Computed values

| compound | space group | system | method | result |
|---|---|---|---|---|
| Pb2Hg3Se5 | I-4m2 | - | optB86b-vdW | calculated E$_g$^dir 0.373 eV |
| monoclinic PbGe$_3$Se$_4$ | Pm, #6 | +3% biaxial strain in the (001) plane, other dimensions held | r²SCAN+rVV10 | hole effective mass (harmonic mean over directions) 0.720 mₑ; energy relative to the unstrained structure 11.24 meV/atom; half-trace of the in-plane stress tensor (compression negative) 2.364 GPa |